First-principles data

crystal, symmetry, system, theory, strain energy [meV per atom], avg. in-plane stress (+ = tension) [GPa]
cesium lanthanum sulfide CsLaS2, R-3m, +2% (0001) biaxial strain, PET-OMAD-S (machine-learned potential), 5.286, 1.323